DFT results

2H-WSe2 (P63/mmc), Pb on W's site by r2SCAN+rVV10 (remark: this charge state isn't settled) => distance from the Pb atom to its nearest neighbour, Se (charge 0) 2.70 Å, displacement of the Pb atom from the lattice site (charge 0) 0.08 Å